DFT results

Sn3Si7 (I-4m2), -1% biaxial strain in the (001) plane
functional: HSE12s
electronic DOS in a window of about ±0.2 eV centered on the Fermi energy: 0.079 states/eV per atom
strain energy: 2.176 meV per atom
avg. in-plane stress (+ = tension): -1.469 GPa

Li2TiN2 (P-3m1), under uniaxial strain of +1.2% in the [1-100] direction
functional: r²SCAN
remark: without LO-TO splitting
ω_max(Γ): 693 cm⁻¹

ordered Mg0.75Cd0.25O (Pmmm), under uniaxial strain of +1.5% in the [100] direction
functional: GGA-PBEsol
static dielectric constant: 18

MgCd2S3 (P-3m1), under biaxial strain of -1% in the (0001) plane
functional: PET-OMAD-S (machine-learned potential)
average volume per atom: 19 Å3/atom

Hf3TaCN3 (Pm-3m), in the Hf3ZrCN3 lattice
functional: HSE12s
electronic DOS in a window of about ±0.2 eV centered on the Fermi energy: 0.273 states/eV per atom

HfVTi2S8 (P3m1)
functional: r2SCAN+rVV10
remark: doubtful: two programs disagree under rVV10
lattice constant c: 22.98 Å

Ac4Se3STe2 (Cm)
functional: HSE06
calculated band-gap energy: 2.7 eV

Ag3PS4 (P-43m), +1.5% (111) biaxial strain, out-of-plane dimension fixed
functional: HSE06
mean nearest-neighbour (NN) spacing: 2.265 Å
distance from silver to the closest atom in its first coordination shell: 2.598 Å
largest Ag–ligand distance in the first coordination shell: 2.628 Å

Ca3Fe2O5 (Immm)
functional: HSE06
maximum spin magnetic moment on a single atom: 3.513 Bohr magnetons

CdSnGeO4 (Pmc21)
functional: SCAN+rVV10
E_f: -1.5 eV atom⁻¹

Fr2PdH6 (Fm-3m), pressurized to 3 GPa
functional: r2SCAN+SOC
calculated band-gap energy: 3.4 eV

SnPbGe4 (Imm2), +2.25% shear strain between [010] and [100]
functional: GGA-PBEsol
electronic DOS in a window of about ±0.2 eV centered on the Fermi energy: 0.177 states/eV per atom
strain energy: 0.772 meV per atom
shear stress σs: 0.397 GPa

FrGaS2 (C2/c)
functional: GGA-PBEsol
lowest q = 0 optical phonon frequency ν_opt (minus sign if imaginary): 26.75 cm⁻¹
average high-frequency dielectric constant: 4.054
direction-averaged n(0): 2.014

B1 ScN, uniaxially strained by +4.5% along [111], zero transverse strain
functional: HSE06
calculated lowest direct bandgap: 1.913 eV
strain energy: 32.33 meV per atom
axial stress under uniaxial loading (tensile positive): 20.01 GPa
observed: unstrained ScN (rock-salt, Fm-3m): smallest direct gap 2.1 eV

Na2TaBiO6 (R3), under biaxial strain of -0.8% in the (0001) plane
functional: TASK
calculated band-gap energy: 2.0 eV

CaVZnF6 (P312), under biaxial strain of +1.2% in the (0001) plane
functional: CAM-B3LYP
remark: without LO-TO splitting
ω_max(Γ): 448 cm⁻¹

Sr2LuFeO6 (Fm-3m)
functional: GGA-PBEsol
remark: not the ground state; without LO-TO splitting
ω_max(Γ): 775 cm⁻¹

LiAgS (F-43m)
functional: AM05
directional harmonic mean hole mass ⟨1/mh*⟩⁻¹: 0.287 mₑ
Hill shear modulus: 23.15 GPa
E_Hill: 61.24 GPa
elastic stiffness coefficient c11: 85.93 GPa
elastic stiffness coefficient c12: 43.50 GPa

ordered EuCuSi0.5Ge0.5 (P-6m2), in the Ca2Cu2SiGe lattice
functional: r²SCAN
remark: doubtful: it relaxed to a cell whose proportions differ from the given one's by over 8%; without LO-TO splitting
ω_max(Γ): 324 cm⁻¹

MgPbP2O8 (C2/m)
functional: GGA-PBEsol
average volume per atom: 12 Å3/atom

Sc2N (P63mc)
functional: GGA-PBEsol
electrical resistivity at 300 K: 35 micro-ohm cm

TiMo2Co (Imm2)
functional: GGA-PBEsol
electronic DOS in a window of about ±0.2 eV centered on the Fermi energy: 0.986 states/eV per atom
average Fermi velocity: 2.906 10⁵ m/s
spin polarization P close to the Fermi level: -5.10 %
maximum spin magnetic moment on a single atom: 1.079 Bohr magnetons

CdBeZn2S4 (P3m1), in the MgBeZn2S4 lattice
functional: PET-OMat-S (machine-learned potential)
lowest q = 0 optical phonon frequency ν_opt (minus sign if imaginary): 41.85 cm⁻¹

Pb2SnSe2Te (P-3m1), under biaxial strain of +3% in the (10-10) plane
functional: HISS
average volume per atom: 31 Å3/atom